r2SCAN+rVV10 predicts that a top Ti atom (originally bonded to 4 O and 2 F) carrying 2 NH3 on anatase TiO2(101) covered with 10.3 F per nm² (A = 1.16 nm² per surface cell) (remark: a state may be metastable) has a Bader charge of the Ti atom of 2.39 e, a net Bader charge of all ligands of 0.34 e, a Δz of the Ti atom (positive outward) of 0.72 Å, a minimum bond length of the Ti atom to the surface of 2.01 Å and a remaining back-bond count of the Ti atom to the surface of 4.